formula, space group, case, functional, remark, result, measured
(0001)-oriented TiC surface, P63/mmc, d_slab = 12.9 Å, PET-OMAD-S (machine-learned potential), -, surface energy 1.92 J/m², TiC (Fm-3m): mean surface energy 1.19 J/m² (face)
(0001)-oriented ZrTi3 surface, P63/mmc, d_slab = 7.0 Å, PBE, -, calculated band gap 0.00 eV, "bulk Ti0.75Zr0.25 (alloy, α (hcp), P63/mmc): band gap 0 eV (a metal, no gap)"
PbBrI, P3m1, "2D form, 1 layer thick", rev-vdW-DF2, doubtful, ionization energy 6.98 eV, -
AsP, R3m, "(11-20) surface, 12.7 Å film", PBEsol, -, surface energy 0.67 J/m², -